First-principles data

Compound & Space group & Case & Method & Result \\
\hline
BaSr2AlO4F & I4/mcm, tetragonal & Bi at the Sr position (Bi_Sr), 1 out of 8 & DFT (LDA) & net spin moment of the cell 1 μB; largest spin moment on one atom 0.292 μB \\
YRu4Sn6 & I-42m, tetragonal & Bi at the Sn position (Bi_Sn) (site 1 of 2), 1 out of 18 & r2SCAN+D3(BJ) & substitution energy 0.32 eV \\
V3P(1 1 0) & I-4, tetragonal & thickness t = 13.1 Å & HSE12s & calculated band gap 0.00 eV \\
Pt4B & R-3m, rhombohedral & - & DFT (PBEsol) & density of states within about 0.2 eV of the Fermi level 0.645 states/eV per atom \\